Computed values

crystal; space group; theory; remark; net magnetic moment μ [μB per atom]
cubic OsCa2H6; Fm-3m; DFT-r2SCAN; -; 0.0
monoclinic BP3O6N2; C2; r2SCAN+rVV10; -; 0.0
BaNi2Cu2Au2ZnSn2; R-3m; DFT-r2SCAN; -; 0.0
CdZnS2; Pna21; DFT-HSE06; -; 0.0
W2O5; P2/m; r2SCAN+U; -; 0.0
trigonal Y5C; P-3m1; DFT-r2SCAN; the magnetic order is undecided; 0.4
ZrPdSi; Pnma; DFT-r2SCAN; -; 0.0
cubic GaIr4Fe3; Im-3m; DFT-r2SCAN; -; 0.0